rev-vdW-DF2 gives the reaction RuO4* → RuO3* + O* on Al-terminated RuAl(100) precovered with 16.7 H per nm² (1.07 nm² cell) (remark: the saddle has no imaginary mode on a rigid slab; the surface itself rearranges; the layer rearranges into a higher form than its reference, and a lower one may exist) a ruthenium-oxygen distance in the activated complex (bond being broken) of 2.76 Å, a q_ads(TS), net Bader charge of -5.48 e and a ZPE correction to the forward barrier of -0.03 eV.